First-principles data

gas-phase dissociation SnMe2(tBu) → SnMe2 + tBu / B2GP-PLYP-D3(BJ)//ωB97X-D3(BJ) (remark: not checked against measurements) / D_0 1.28 eV
gas-phase dissociation Si(allyl)Cl3 → Si(allyl)Cl2 + Cl / CCSD(T)//ωB97X-D3(BJ) (remark: not checked against measurements) / D_0 4.79 eV